MgCl2(10-14) surface, reaction Mg* + 2 Cl* + 2 NH3(g) → Mg vacancy + Mg(NH2)2(g) + 2 HCl(g) at a top Mg atom (originally bonded to 5 Cl), 1.56 nm² supercell
functional: rev-vdW-DF2//r²SCAN+rVV10
remark: r2SCAN+rVV10 missed its lab check on which materials etch
ΔE_rxn per atom removed (overall reaction): 5.96 eV

Ti(NH3)F4* → Ti(NH2)(HF)F3* on N/Ti-terminated TiN(100)
functional: harmonic transition-state theory on r²SCAN+rVV10//rev-vdW-DF2
remark: the same calculation in rev-vdW-DF2 missed its lab check on barriers
log₁₀ of the forward rate constant kf (s⁻¹) at 200 °C: -3.5
log₁₀ of the forward rate constant kf (s⁻¹) at 300 °C: -0.7
log₁₀ of the forward rate constant kf (s⁻¹) at 400 °C: 1.3
log10 of the reverse rate constant in s⁻¹ at 300 °C: 11.7

elementary step CH3C(CH)N* + * → CH3CCH* + N* on Mo3Si(110) with Si termination
functional: r²SCAN+rVV10//rev-vdW-DF2
remark: the same calculation in rev-vdW-DF2 missed its lab check
activation barrier relative to the adsorbed reactant: 1.51 eV

gaseous SnClBr2, name: dibromochlorotin
functional: ωB97M-V without VV10//ωB97X-D3(BJ)
remark: not checked against measurements
static isotropic electronic polarizability α_iso: 15.2 Å³

gaseous Fe(CO)4, name: tetracarbonyliron
functional: ωB97M-V without VV10//ωB97X-D3(BJ)
remark: a ground state's spin is unsure
electric dipole moment: 1.10 D

4H-silicon carbide, complex of a vacant Si site and a P-for-Si substitution, 4H polytype, charge -2, spin 1/2, on the hexagonal site of Si and the quasi-cubic site of Si, about C1 symmetry, nucleus: Si with 4 C at 1.83 to 1.91 Å, 1.83 Å from the atom with the most spin, the higher in isotropic coupling's size of 2 such
functional: HSE06
remark: the isotropic part lacks core polarization
weakest principal silicon-29 hyperfine coupling: 28.5 MHz
²⁹Si A-tensor principal component of second-largest magnitude: 30.8 MHz
²⁹Si HF tensor principal value Aii (largest in magnitude): 33.1 MHz

gas-phase reaction Zr(OtBu)4 → Zr(OH)(OtBu)3 + Me2C=CH2
functional: transition-state theory on ωB97M(2)//PBE0-D3(BJ)
remark: not checked against measurements
log10 of the high-pressure-limit unimolecular rate constant k∞ in s⁻¹ at 200 °C: -15.6
log10 of the high-pressure-limit unimolecular rate constant k∞ in s⁻¹ at 300 °C: -10.7
log10 of the high-pressure-limit unimolecular rate constant k∞ in s⁻¹ at 400 °C: -7.2

bare monoclinic ZrO2(-111), ordered monolayer of the sulfonic acid C8H18O3S (R-SO3H → RSO3* + H*, R = octyl, H* on a surface anion), 4.51 molecules per nm², 2 per cell
functional: optB88-vdW on rev-vdW-DF2 geometries
remark: not checked against measurements
ΔE_rxn per molecule (vs uncoated surface + gas, negative if favourable): -3.17 eV

bare TiN(100) versus amorphous SiO2 with 4.1 OH per nm², initial uptake of bis(tert-butylimido)bis(dimethylamido)molybdenum after the inhibitor bis(dimethylamino)dimethylsilane (100 Pa; a full layer wherever it stays), precursor at 10 Pa
functional: transition-state theory on optB88-vdW//r²SCAN+rVV10 (no better than guessing on published processes)
remark: r2SCAN+rVV10 missed its lab check on sticking probabilities; first steps on ideal surfaces, not a film's selectivity; one patch of a glass that a learned potential made; the slab has a lower form; this approach missed its lab check on selectivity; uptake on SiO2 is rough; uptake on TiN(100) may be too low
orders of magnitude in uptake-rate ratio, TiN(100) over SiO2, at 350 °C: 11.2

V_O with added H near the a-SiO2/a-InGaZnO4 interface (model 2), in the amorphous SiO2, 0.4 Å away from interface 1
functional: HISS
remark: one site in one model; the passivant doesn't stay bonded at the defect; includes a wider rearrangement of the stack; an unsure charge correction; its depth differs with its charge; the same calculation in HSE06 missed its lab check
+3/+1 trap level above the valence band edge of amorphous InGaZnO4: 2.48 eV

the aqueous reaction HF + Si(GeH3)2(OSiH3)2 → SiF(GeH3)(OSiH3)2 + GeH4, undissociated molecules at 1 mol/L in pure water, no explicit solvent
functional: ωB97M-V/C-PCM//B3LYP-D4
remark: checked against only a few measurements
free-energy change ΔG from reactants to products at 25 °C: -146.0 kJ/mol

Cl-covered tetragonal WSi2(112) surface with Si termination (atomic Cl adlayer), supercell area of 1.24 nm²
functional: rev-vdW-DF2
remark: not checked against measurements; the surface itself rearranges
average formation energy per adsorbate at a coverage of 6.4 nm⁻², relative to gas-phase Cl2: -2.11 eV
average formation energy per adsorbate at a coverage of 8.0 nm⁻², relative to gas-phase Cl2: -1.95 eV
average formation energy per adsorbate at a coverage of 9.6 nm⁻², relative to gas-phase Cl2: -1.83 eV
average formation energy per adsorbate at a coverage of 10.5 nm⁻², relative to gas-phase Cl2: -1.75 eV